Computed values

PbSiGe₂ [P3m1], constrained to the SnSiGe₂ lattice by PBE => mean nearest-neighbour (NN) spacing 2.492 angstrom, average Pb-site bond length (4 nearest neighbors) 2.655 angstrom